{"compound": "hexagonal BaAgP (barium silver phosphide)", "space_group": "P63/mmc", "system": "(11-20) surface plane, 11.1 Å film", "method": "HSE06", "electron affinity [eV]": 2.82}